Simulation summary

Calculations on the reaction 1/2 N2(g) → N(surface) on N-covered Ag(111) at a coverage of 10.4 N atoms/nm², starting from the clean surface (0.86 nm² cell) with r²SCAN+rVV10 (remark: this method missed its lab check; a rebuilt layer, which a real surface needn't reach) yield an avg. reaction energy, zero to current coverage of 2.48 eV and a mean energy change of the reaction on going from 7.0 nm⁻² to this coverage of 2.57 eV.
Calculations on the reaction O(surface) + Br2(g) → 2 Br(surface) + 1/2 O2(g) on initially bare bixbyite-type Y2O3(111) after O → 2 Br exchange at 1.5 O sites per nm² (1.94 nm² cell) with rev-vdW-DF2//r²SCAN+rVV10 (remark: not checked against measurements) yield an avg. reaction energy, zero to current coverage of -1.91 eV.
With rev-vdW-DF2//r²SCAN+rVV10, we obtain for the reaction H(surface) + 1/2 Cl2(g) → Cl(surface) + 1/2 H2(g) on 4H-SiC(0001) with each top Si singly capped by H, 12.2 H per nm² of which are replaced by Cl (0.98 nm² cell) (remark: r2SCAN+rVV10 missed its lab check on metals; a rebuilt layer, which a real surface needn't reach; on the hexagonally stacked one of this polytype's two terraces) an avg. reaction energy, zero to current coverage of -1.33 eV.
With rev-vdW-DF2//r²SCAN+rVV10, we obtain for the reaction 1/2 H2(g) → H(surface) on H-covered Rh(111) at a coverage of 24.1 H atoms/nm², starting from the clean surface (0.75 nm² cell) (remark: r2SCAN+rVV10 missed its lab check; a rebuilt layer, which a real surface needn't reach; r2SCAN+rVV10's magnetism here may be an artefact) an avg. reaction energy, zero to current coverage of -0.25 eV and a mean energy change of the reaction on going from 16.1 nm⁻² to this coverage of 0.19 eV.